DFT results

| formula | space group | case | method | remark | result |
|---|---|---|---|---|---|
| Zr2Sn | P4/nmm | - | HSE12 | - | D(E) averaged from about 0.4 eV below to about 0.4 eV above EF 0.585 states/eV per atom |
| SnNbS2Se2 | P-3m1, #164 | Sn-site Fe (Fe_Sn), substituted fraction x = 1/4 | r2SCAN+rVV10 | doubtful | electron spin polarization in an energy window around EF -14.60 % |
| InGa2Al3As6 | R3 | - | HSE06 | - | computed largest energy gap near the Fermi level 1.569 eV; computed HOMO-LUMO energy gap ΔEHL 1.569 eV |
| ordered Ba0.5Sr0.5Al(110) | Cmcm, #63 | 8.8 Å slab | rev-vdW-DF2 | - | work function Φ 2.93 eV |